We ran HSE12s on a neutral Y-site vacancy (V_{Y}) in Y2CoNiB2N2 in P-4m2, no. 115 (cell size N_atoms = 32) and found that its density of states within about 0.4 eV of the Fermi level is 0.181 states/eV per atom.